With r²SCAN, we obtain for La₂HFCl₄ [C2/m, #12] (remark: doubtful) a hole effective mass m_h* harmonically averaged over directions of 4.022 m₀.

With GGA-PBEsol, we obtain for neutral antisite Mg on the In sublattice (site 1 of 2) in MgRh₄In₃ [I4/mmm, #139] (pure-element reservoirs, 32-atom supercell) a defect formation enthalpy ΔH_f of 0.08 eV.

Calculations on a Nb dopant on a vanadium site in FrVN₂ [Fd3̄m, #227] (1-in-8 replacement) with PET-MAD-S 1.6 (machine-learned potential) yield a substitutional energy of -0.23 eV.

Calculations on the (110) face of La₃Cu [P4/mmm, #123] (10.3 Å thick film) with r2SCAN+SOC yield a work function Φ of 2.74 eV.

Calculations on a Ti dopant on a Cu site in stannite-type CZTS (1-in-8 replacement) with r²SCAN (remark: doubtful: the moment doesn't fit the electron count, so bands are partly filled on this k-mesh) yield a total spin magnetic moment of the cell of 1.626 Bohr magnetons and a maximum local spin moment of 1.238 Bohr magnetons.

With GGA-PBEsol, we obtain for Sc₄SbS₂ [Cmcm, #63] a bulk modulus B_0 of 94 GPa.

Calculations on the (010) surface of Ba2InPbP [P21/m] (7.1 Å film) with r2SCAN+SOC yield a DOS within ~0.2 eV of E_F of 0.781 states/eV per atom.

Calculations on a Se dopant on a N site in TiZrCN [R3m, #160] (1-in-7 replacement) with TPSS (remark: doubtful: it includes the strain energy of another functional's geometry) yield a substitutional energy of 3.33 eV.

Calculations on LaY4Al2 [R-3m] with GGA-PBEsol yield an E_form of -0.22 eV per atom.

With r2SCAN+rVV10, we obtain for Pb₅S₂I₆ [C2/m, #12] an electron band mass of 0.45 m₀.

Calculations on the (110) face of La₆Co₂N [C2/m, #12] (3.7 Å thick film) with r²SCAN yield a DOS within ~0.2 eV of E_F of 1.007 states/eV per atom.

Calculations on the (112̄0) face of Tl₂CrF₆ [P3̄m1, #164] (8.7 Å thick film) with WC yield a work function Φ of 5.89 eV.